Compound, Case, Functional, Remark, Isotropic part of the ²⁹Si hyperfine tensor [MHz], Anisotropic ²⁹Si hyperfine constant b (A∥ = a + 2b) [MHz]
silicon-I, "substitutional Rh, charge 0, spin 1/2, about C3v symmetry, nucleus: Si with 1 Rh at 2.34 Å and 3 Si at 2.34 Å, with the most spin", PBEsol on HSE06 geometries, sensitive to the k-mesh; the isotropic part lacks core polarization, -36.9, -20.9